Simulation summary

| compound | system | theory | remark | result |
|---|---|---|---|---|
| M-phase (P21/c) ZrO₂ (001) film with 2 layers of metal ions and vacuum on both sides | each surface carrying 2 added H₂O per 27 Å² | one-shot HSE06 on r2SCAN+rVV10 orbitals and geometries | the same calculation in r2SCAN+rVV10 missed its lab check | specific surface energy (mean of both faces, relative to the crystal and free H2O at 0 K) 0.03 J/m2; adsorption energy per H₂O relative to the bare film (negative if favorable) -1.398 eV |
| a free-standing (100) film of 6 cation layers cut from antipolar orthorhombic (Pbca) HfO2 | indexed on a 10.0 × 5.2 × 5.0 Å cell, at -3% biaxial strain, bare | PBEsol on r2SCAN+rVV10 geometries | not checked against measurements; it may have no barrier to the lower form; only metastable | specific surface energy (mean of both faces, relative to the equally strained crystal) 2.04 J/m2; relative energy (unstrained monoclinic P21/c bulk taken as zero) 649.4 meV per cation; magnitude of the vacuum-level step across the film 0.00 eV |
| a free-standing (010) film of 6 cation layers cut from polar orthorhombic (Pca21) Hf0.5Zr0.5O2 | polar axis c, Hf and Zr in alternate planes, in-plane lattice relaxed, with areas as cut, bare | LDA on r2SCAN+rVV10 geometries | not checked against measurements | specific surface energy (mean of both faces) 2.02 J/m2; ΔE_tot w.r.t. the bulk P21/c phase 601.3 meV per cation; E(parent bulk) − E(monoclinic P21/c bulk) 43.3 meV per cation; magnitude of the vacuum-level step across the film 0.00 eV |
| (100) slab in vacuum with 4 cation layers cleaved from bulk α-PbO₂-type TiO₂ (space group Pbcn) | indices based on a 4.5 × 5.5 × 4.9 Å unit cell, bare surfaces | one-shot HSE06 on r2SCAN+rVV10 orbitals and geometries | not checked against measurements | specific surface energy (mean of both faces) 1.27 J/m2 |